Relaxed structures from a DFT study of Al(C2H5)3 adsorbed on Al-terminated γ-TiAl(110) precovered with 2.9 CH3CH(CH3)O per nm²

They can include metastable forms and reference structures, such as a clean host or a free molecule. Learned potentials proposed many of the starting structures, and made any amorphous part.

A slab (Al49C18H43O4Ti36), relaxed in rev-vdW-DF2 with the first 48 atoms held:
150
Lattice="12.1905 0 0 -4.0635 11.2331 0 0 0 32.5" pbc="T T F"
Al 0 1.404 6
Al 4.064 1.404 6
Al 8.127 1.404 6
Al 0 4.212 6
Al 4.064 4.212 6
Al 8.127 4.212 6
Al 0 7.021 6
Al 4.064 7.021 6
Al 8.127 7.021 6
Al 0 9.829 6
Al 4.064 9.829 6
Al 8.127 9.829 6
Ti 2.032 0 7.404
Ti 6.095 0 7.404
Ti 10.159 0 7.404
Ti 2.032 2.808 7.404
Ti 6.095 2.808 7.404
Ti 10.159 2.808 7.404
Ti -2.032 5.617 7.404
Ti 2.032 5.617 7.404
Ti 6.095 5.617 7.404
Ti -2.032 8.425 7.404
Ti 2.032 8.425 7.404
Ti 6.095 8.425 7.404
Al 0 1.404 8.808
Al 4.064 1.404 8.808
Al 8.127 1.404 8.808
Al 0 4.212 8.808
Al 4.064 4.212 8.808
Al 8.127 4.212 8.808
Al 0 7.021 8.808
Al 4.064 7.021 8.808
Al 8.127 7.021 8.808
Al 0 9.829 8.808
Al 4.064 9.829 8.808
Al 8.127 9.829 8.808
Ti 2.032 0 10.212
Ti 6.095 0 10.212
Ti 10.159 0 10.212
Ti 2.032 2.808 10.212
Ti 6.095 2.808 10.212
Ti 10.159 2.808 10.212
Ti -2.032 5.617 10.212
Ti 2.032 5.617 10.212
Ti 6.095 5.617 10.212
Ti -2.032 8.425 10.212
Ti 2.032 8.425 10.212
Ti 6.095 8.425 10.212
Al -0.004 1.397 11.61
Al 4.07 1.421 11.615
Al 8.13 1.411 11.618
Al -0.006 4.213 11.622
Al 4.056 4.202 11.629
Al 8.14 4.214 11.636
Al 0.004 7.024 11.629
Al 4.056 7.022 11.637
Al 8.129 7.022 11.64
Al 0.002 9.828 11.619
Al 4.055 9.82 11.621
Al 8.138 9.824 11.631
Ti 6.089 11.228 12.917
Ti 2.094 0.016 12.978
Ti 1.966 2.809 12.981
Ti 6.167 2.809 12.982
Ti -1.995 5.627 12.988
Ti 6.045 5.606 12.983
Ti -2.042 8.429 13.037
Ti 1.987 11.229 12.984
Ti 10.147 2.802 13.062
Ti 2.032 5.621 13.067
Ti 2.03 8.42 13.055
Ti 6.101 8.43 13.051
Al -0.046 1.429 14.411
Al 4.052 1.387 14.412
Al 8.11 1.402 14.445
Al -0.009 4.217 14.369
Al 4.054 4.231 14.417
Al -0.03 7.024 14.37
Al 4.087 7.014 14.371
Al 8.099 7.057 14.399
Al 0.001 9.834 14.363
Al 4.058 9.798 14.413
Al 8.094 9.828 14.433
Al 8.105 4.191 14.452
O 0.142 0.026 15.716
O 4.152 2.81 15.699
O 8.274 5.658 15.678
O 4.182 11.183 15.711
H 2.07 0.298 16.422
H 6.006 2.894 16.621
H 10.024 0.396 16.672
H 5.707 9.162 16.735
C 1.063 0.121 16.85
H 9.775 6.532 16.798
C 4.941 2.839 16.926
H 10.055 4.041 16.878
C 4.978 11.202 16.939
C 8.9 5.877 16.98
H -2.686 9.213 16.963
H 4.999 0.675 17.121
H 0.705 2.248 17.133
H 4.776 4.995 17.137
H 7.526 7.505 17.399
H 8.122 1.844 17.512
C 5.161 9.787 17.46
C 9.374 4.562 17.569
C -2.994 10.046 17.616
C 0.655 1.309 17.707
C 4.695 1.559 17.705
C 4.568 4.082 17.717
H 4.183 9.319 17.659
H 8.514 3.908 17.782
C 8.337 0.858 17.948
C 7.891 6.583 17.875
H 3.628 1.467 17.958
H 3.496 4.068 17.968
H 8.198 9.826 18.026
H -0.373 1.182 18.083
H 7.026 5.928 18.059
H 7.387 0.402 18.262
H 5.732 9.805 18.402
H 9.907 4.746 18.515
H -2.279 10.103 18.452
H 1.329 1.403 18.573
H 5.274 1.566 18.641
H 5.149 4.129 18.651
H 8.97 1.007 18.837
H 8.349 6.848 18.84
H -1.45 7.838 19.479
H -0.403 6.807 20.464
C -1.258 7.5 20.511
H -2.129 6.904 20.826
H -0.138 9.27 21.111
C -0.991 8.667 21.476
H -1.845 9.373 21.452
H -0.383 5.695 23.195
Al -0.654 8.2 23.371
H -2.008 6.098 23.662
C -0.951 6.321 23.909
H 0.705 10.225 24.035
C -0.073 9.655 24.577
H -0.92 10.365 24.642
C -0.65 5.879 25.349
H -0.869 4.812 25.513
H 0.407 6.035 25.61
H 1.29 8.637 25.966
C 0.42 9.311 25.991
H -1.242 6.446 26.082
H -0.356 8.801 26.581
H 0.722 10.206 26.558
